Au2SnSSe2 in Cmc21, orthorhombic by GGA-PBEsol (remark: doubtful) => reciprocal of the direction-averaged inverse hole effective mass 1.034 m_e